crystal, space group, system, method, remark, result
uncovered (0001) face of ruthenium, -, "band of the skeletal bend at CH bonded to two C and Ru (mixed with the skeletal bend at CH bonded to two C and two Ru; antisymmetric Ru-C stretch of CH bonded to two C and Ru; the 4th highest in wavenumber of 4 such; one mode per cell) at the reacting site after the step RuCp2 → C10H9Ru* + H* (RuCp2 dissociates at a C-H bond of a ring), A_cell = 1.0 nm²", rev-vdW-DF2, not checked against measurements; the product may have lower forms, absolute IR intensity A per cell (E-field perpendicular to the surface) 0.0 km/mol
one adsorbed Cl atom on the bare (110) surface of NiAl, -, -, transition-state theory on RPBE with r2SCAN+rVV10's prefactor, "the same calculation in r2SCAN+rVV10 missed its lab check on barriers; only a scale, as the barrier is under 3 kT", hop frequency per pathway in the easiest direction at 25 °C 4.3e+11 s⁻¹; hop frequency per pathway in the easiest direction at 100 °C 6.1e+11 s⁻¹; hop frequency per pathway in the easiest direction at 250 °C 9.2e+11 s⁻¹; hop frequency per pathway in the easiest direction at 400 °C 1.1e+12 s⁻¹
cubic BN, -, "cobalt substitutional on boron (Co_B), charge 0, spin 1, about Cs symmetry, nucleus: Co with 4 N at 1.77 to 1.79 Å, part of the defect and with the most spin", PBEsol on HSE06 geometries, "transition-metal guests' couplings missed their lab check; the orbital term is left out, and may be large", ⁵⁹Co isotropic hyperfine parameter a -65.2 MHz; ⁵⁹Co dipolar hyperfine term A_dip (A∥ = A_iso + 2A_dip) 42.0 MHz
HCl-induced Sc–O bond scission in Sc(OH)2(H2O)-OSi(OH)3 (a cluster representing scandium silicate) in water, -, "pathway with the new ligand coordinating to the metal first, 3 additional explicit waters, preformed etchant complex at 1 mol/L", PBE0-D3(BJ)/SMD//B3LYP-D4, "this method missed its lab check; includes the metal's uptake of water; the metal may hold too few waters; forms with a further bridge, which can be much lower, were left out", ΔG of the product complex vs. separated reactants (25 °C) -62.5 kJ/mol
the aqueous equilibrium [Al(C2H4NO2)2(H2O)2]⁺ + C2H4NO2⁻ ⇌ [Al(C2H4NO2)3] + 2 H2O, -, "ligand, in any protonation state: glycinate", r2SCAN-D4/SMD//B3LYP-D4 with no outer waters, the same calculation in ωB97M-V/SMD missed its lab check; the method's mean absolute error on like measurements is 10.1 log units, binding constant expressed as log10 K at 25 °C 14.9
the aqueous cleavage of the Zr-O bond of Zr(OH)3-OZr(OH)3 (a cluster model of ZrO2) by F⁻, -, "1 further explicit water, etchant at 1 mol/L, a path on which the metal first binds the new group", LC-ωPBE-D3(BJ)/SMD//B3LYP-D4, "this method missed its lab check; includes the metal's uptake of water; the metal may hold too few waters; with so few waters the separated reactants lie too high, so the etchant seems too reactive; forms with a further bridge, which can be much lower, were left out", "free energy of the pre-reaction complex with respect to the isolated reactants at 25 °C -24.3 kJ/mol; Gibbs free energy of the first transition state (Zr-F bond formation) relative to the separated reactants at 25 °C -13.8 kJ/mol; G(first intermediate) − G(separated reactants) at 25 °C (intermediate with the bond intact and a new non-water group on the metal) -84.8 kJ/mol; ΔG‡(TS2, H transfer) measured from the separated reactants at 25 °C -29.3 kJ/mol; relative Gibbs energy ΔG of INT2 (bond uncleaved, incoming non-water group bound to the metal, 25 °C, separated reactants as zero) -79.9 kJ/mol; ΔG(separated reactants → Zr-O cleavage TS3) at 25 °C -23.2 kJ/mol"
tetragonal PbTiO3, "P4mm, #99", platinum substitutional on titanium (Pt_Ti), DD-RSH-CAM, "spin-orbit coupling matters here, and is left out; less sure for a partly filled d or f shell", (+/0) charge transition level above the VBM 0.65 eV; (+/0) charge transition level below the CBM 3.21 eV; (0/2-) charge transition level above the VBM 1.73 eV; (0/2-) charge transition level below the CBM 2.13 eV; (2-/4-) charge transition level above the VBM 2.37 eV; (2-/4-) charge transition level below the CBM 1.49 eV
zinc-blende InP, F-43m, "interstitial Pt, in the lowest form on its migration path", r2SCAN meta-GGA, this method missed its lab check, relaxation volume in charge state 0 14.5 Å³
4H-SiC, -, "iron substitutional on silicon (Fe_Si), Si_h site, net magnetic moment 4 μB when the charge is 0 and 5 μB when it is -1", r2SCAN + one-dimensional multiphonon theory with HSE06 coupling, "other routes probably dominate; such values missed their lab check badly, and real capture can be far faster", "direct nonradiative multiphonon electron capture cross section at T = 300 K, initial charge state 0 3.4e-24 cm²"
In-Ga-O in the amorphous phase (In:Ga at. ratio 2:1), -, "O atom (bonded to 1 In and 2 Ga at 1.85 to 2.17 Å), quenched structure 6, no defects", r2SCAN with semicore states, such values missed their lab check; a learned potential made the glass, NQCC C_Q for ¹⁷O 5.85 MHz
C vacancy near the SiO2 interface on both polar faces of 4H-SiC (model 3), -, "5.8 Å into the 4H-SiC from interface 2, the C face, (000-1), of 4H-SiC against SiO2, at a site bonded to 4 Si, Fermi level at the VBM of 4H-SiC, against graphite", HISS, one site in one model; not checked against measurements, "formation energy, charge state +2 1.45 eV; formation energy, charge state +1 3.24 eV; formation energy, charge state 0 5.15 eV; formation energy, charge state -1 8.41 eV; formation energy, charge state -2 11.58 eV"
"SiF3I(ads) → SiF3(ads) + I(ads) on HfSi(210) (Si termination, b < c < a setting)", -, -, r2SCAN+rVV10//rev-vdW-DF2, the same calculation in rev-vdW-DF2 missed its lab check, energy barrier for the surface reaction from the adsorbed initial state 0.16 eV; ETS relative to the gas-phase reactant -0.59 eV